r2SCAN meta-GGA run on Ca5Pd4Zn [P4/mmm] finished: free-carrier plasma energy without interband screening = 4.58 eV, smallest eigenvalue of the unscreened plasma frequency tensor = 3.96 eV, lowest volume plasmon energy Ep = 9.75 eV, localised surface plasmon Q factor (−ε1/ε2) for 633 nm light = 1.6, αs (opaque sample) = 29 %, luminous transmittance of a 10 nm thick film = 48 %
r2SCAN meta-GGA run on SrCa2Al2Ge2 [Immm] finished: free-carrier plasma energy without interband screening = 2.57 eV, smallest eigenvalue of the unscreened plasma frequency tensor = 0.91 eV, lowest volume plasmon energy Ep = 0.76 eV, threshold photon energy ħω_ib for interband absorption = 0.87 eV, energy width of the transparent range above the plasmon = 0.11 eV, αs (opaque sample) = 59 %
r2SCAN meta-GGA run on CaIr4Zn8 [I4/mmm] finished: free-carrier plasma energy without interband screening = 5.78 eV, smallest eigenvalue of the unscreened plasma frequency tensor = 4.69 eV, lowest volume plasmon energy Ep = 14.05 eV, localised surface plasmon Q factor (−ε1/ε2) for 633 nm light = 0.51, αs (opaque sample) = 38 %, luminous transmittance of a 10 nm thick film = 48 %
r2SCAN meta-GGA run on Ca2TiIr4Si3 [P-4m2] finished: free-carrier plasma energy without interband screening = 3.21 eV, smallest eigenvalue of the unscreened plasma frequency tensor = 2.05 eV, lowest volume plasmon energy Ep = 18.30 eV, αs (opaque sample) = 50 %, luminous transmittance of a 10 nm thick film = 29 %, spectral width of the hyperbolic regime = 0.00 eV
r2SCAN meta-GGA run on TiNiZnAl [F-43m] finished: free-carrier plasma energy without interband screening = 4.46 eV, lowest volume plasmon energy Ep = 15.67 eV, αs (opaque sample) = 49 %, luminous transmittance of a 10 nm thick film = 29 %, average interband dielectric loss factor ε″ over the 800–2500 nm band = 19
r2SCAN meta-GGA run on Y2Zn3Si [Pmm2] finished: free-carrier plasma energy without interband screening = 4.29 eV, smallest eigenvalue of the unscreened plasma frequency tensor = 3.67 eV, lowest volume plasmon energy Ep = 14.24 eV, localised surface plasmon Q factor (−ε1/ε2) for 633 nm light = 0.39, αs (opaque sample) = 44 %, luminous transmittance of a 10 nm thick film = 46 %
r2SCAN meta-GGA run on Sc4SbAsSe2 [P2/m] finished: free-carrier plasma energy without interband screening = 4.06 eV, smallest eigenvalue of the unscreened plasma frequency tensor = 3.71 eV, lowest volume plasmon energy Ep = 17.50 eV, αs (opaque sample) = 59 %, luminous transmittance of a 10 nm thick film = 46 %, spectral width of the hyperbolic regime = 0.00 eV
r2SCAN meta-GGA run on Co2RuGaC [P4/mmm] finished: free-carrier plasma energy without interband screening = 2.50 eV, smallest eigenvalue of the unscreened plasma frequency tensor = 2.11 eV, lowest volume plasmon energy Ep = 16.77 eV, αs (opaque sample) = 47 %, luminous transmittance of a 10 nm thick film = 23 %, spectral width of the hyperbolic regime = 0.00 eV
r2SCAN meta-GGA run on Hf2Nb3P2 [C2/m] finished: free-carrier plasma energy without interband screening = 3.34 eV, lowest volume plasmon energy Ep = 20.07 eV, αs (opaque sample) = 44 %, luminous transmittance of a 10 nm thick film = 22 %, spectral width of the hyperbolic regime = 0.00 eV, average interband dielectric loss factor ε″ over the 800–2500 nm band = 39
r2SCAN meta-GGA run on SrBiO3 [R-3c] finished: free-carrier plasma energy without interband screening = 3.46 eV, lowest volume plasmon energy Ep = 1.55 eV, threshold photon energy ħω_ib for interband absorption = 2.57 eV, energy width of the transparent range above the plasmon = 1.02 eV, αs (opaque sample) = 62 %, luminous transmittance of a 10 nm thick film = 94 %
r2SCAN meta-GGA run on ordered Ba0.5Ca0.5Pt2 [F-43m] finished: free-carrier plasma energy without interband screening = 4.16 eV, lowest volume plasmon energy Ep = 11.27 eV, localised surface plasmon Q factor (−ε1/ε2) for 633 nm light = 0.33, αs (opaque sample) = 42 %, luminous transmittance of a 10 nm thick film = 25 %, average interband dielectric loss factor ε″ over the 800–2500 nm band = 24
r2SCAN meta-GGA run on FeRuIrSi [F-43m] finished: free-carrier plasma energy without interband screening = 4.17 eV, lowest volume plasmon energy Ep = 20.43 eV, αs (opaque sample) = 50 %, luminous transmittance of a 10 nm thick film = 16 %, average interband dielectric loss factor ε″ over the 800–2500 nm band = 14
r2SCAN meta-GGA run on Sc6C2PSe3 [C2/m] finished: free-carrier plasma energy without interband screening = 2.95 eV, smallest eigenvalue of the unscreened plasma frequency tensor = 2.37 eV, lowest volume plasmon energy Ep = 0.97 eV, energy width of the transparent range above the plasmon = 0.39 eV, αs (opaque sample) = 65 %, luminous transmittance of a 10 nm thick film = 36 %
r2SCAN meta-GGA run on YbPdGe2 [Immm] finished: free-carrier plasma energy without interband screening = 2.82 eV, smallest eigenvalue of the unscreened plasma frequency tensor = 1.91 eV, lowest volume plasmon energy Ep = 15.37 eV, localised surface plasmon Q factor (−ε1/ε2) for 633 nm light = 0.14, αs (opaque sample) = 43 %, luminous transmittance of a 10 nm thick film = 28 %
r2SCAN meta-GGA run on Y2Ir3Zn [R-3m] finished: free-carrier plasma energy without interband screening = 3.76 eV, smallest eigenvalue of the unscreened plasma frequency tensor = 3.54 eV, lowest volume plasmon energy Ep = 12.40 eV, localised surface plasmon Q factor (−ε1/ε2) for 633 nm light = 0.02, αs (opaque sample) = 39 %, luminous transmittance of a 10 nm thick film = 22 %
r2SCAN+rVV10 run on La3Au2As4 [C2/m] finished: free-carrier plasma energy without interband screening = 2.23 eV, smallest eigenvalue of the unscreened plasma frequency tensor = 1.61 eV, lowest volume plasmon energy Ep = 13.26 eV, αs (opaque sample) = 56 %, luminous transmittance of a 10 nm thick film = 28 %, spectral width of the hyperbolic regime = 0.00 eV
r2SCAN meta-GGA run on NbMn4Ga [F-43m] finished: free-carrier plasma energy without interband screening = 2.49 eV, lowest volume plasmon energy Ep = 16.82 eV, localised surface plasmon Q factor (−ε1/ε2) for 633 nm light = 0.15, αs (opaque sample) = 37 %, luminous transmittance of a 10 nm thick film = 15 %, average interband dielectric loss factor ε″ over the 800–2500 nm band = 51
r2SCAN meta-GGA run on ScHf3 [Pmmn] finished: free-carrier plasma energy without interband screening = 3.25 eV, smallest eigenvalue of the unscreened plasma frequency tensor = 3.11 eV, lowest volume plasmon energy Ep = 7.48 eV, αs (opaque sample) = 44 %, luminous transmittance of a 10 nm thick film = 19 %, spectral width of the hyperbolic regime = 0.00 eV
r2SCAN meta-GGA run on SrRu4As12 [Im-3] finished: free-carrier plasma energy without interband screening = 1.61 eV, lowest volume plasmon energy Ep = 18.80 eV, αs (opaque sample) = 57 %, luminous transmittance of a 10 nm thick film = 26 %, average interband dielectric loss factor ε″ over the 800–2500 nm band = 15
r2SCAN meta-GGA run on HfAgIn2 [P4/mmm] finished: free-carrier plasma energy without interband screening = 4.82 eV, smallest eigenvalue of the unscreened plasma frequency tensor = 4.60 eV, lowest volume plasmon energy Ep = 12.60 eV, αs (opaque sample) = 45 %, luminous transmittance of a 10 nm thick film = 18 %, spectral width of the hyperbolic regime = 0.00 eV
r2SCAN meta-GGA run on YbTaRu2 [P4/mmm] finished: free-carrier plasma energy without interband screening = 3.96 eV, smallest eigenvalue of the unscreened plasma frequency tensor = 3.67 eV, lowest volume plasmon energy Ep = 11.65 eV, αs (opaque sample) = 45 %, luminous transmittance of a 10 nm thick film = 19 %, spectral width of the hyperbolic regime = 0.00 eV
r2SCAN meta-GGA run on LaPdAuIn [R3m] finished: free-carrier plasma energy without interband screening = 5.04 eV, smallest eigenvalue of the unscreened plasma frequency tensor = 3.68 eV, lowest volume plasmon energy Ep = 11.25 eV, localised surface plasmon Q factor (−ε1/ε2) for 633 nm light = 0.59, αs (opaque sample) = 40 %, luminous transmittance of a 10 nm thick film = 47 %
r2SCAN meta-GGA run on CaAgZn [C2/m] finished: free-carrier plasma energy without interband screening = 5.13 eV, smallest eigenvalue of the unscreened plasma frequency tensor = 4.36 eV, lowest volume plasmon energy Ep = 9.29 eV, localised surface plasmon Q factor (−ε1/ε2) for 633 nm light = 0.82, αs (opaque sample) = 27 %, luminous transmittance of a 10 nm thick film = 30 %
r2SCAN meta-GGA run on Ca2Pd6P3 [P-62m] finished: free-carrier plasma energy without interband screening = 2.99 eV, smallest eigenvalue of the unscreened plasma frequency tensor = 2.64 eV, lowest volume plasmon energy Ep = 11.62 eV, localised surface plasmon Q factor (−ε1/ε2) for 633 nm light = 0.02, αs (opaque sample) = 45 %, luminous transmittance of a 10 nm thick film = 25 %